First-principles data

- Zr [P6<sub>3</sub>/mmc], Ir diffusion via vacancies, replacing zirconium, with a zirconium-site vacancy as its partner: r2SCAN meta-GGA magnetic moment of Ir (at the transition state) 0 μB, relaxation volume (at the transition state) -17.3 Å³, shortest Ir-Zr distance (at the transition state) 2.58 Å
- HfB<sub>2</sub> [P6/mmm], interstitial Ir (Ir<sub>i</sub>) diffusion: r2SCAN meta-GGA magnetic moment of Ir (in the lowest state) 0 μB, relaxation volume (in the lowest state) 30.6 Å³, shortest Ir-B distance (in the lowest state) 2.03 Å, shortest Ir-Hf distance (in the lowest state) 2.62 Å
- Ti<sub>2</sub>AlC [P6<sub>3</sub>/mmc], interstitial Ir (Ir<sub>i</sub>) diffusion: r2SCAN meta-GGA magnetic moment of Ir (at the transition state) 0 μB, relaxation volume (at the transition state) 10.6 Å³, shortest Ir-Al distance (at the transition state) 2.32 Å, shortest Ir-Ti distance (at the transition state) 2.54 Å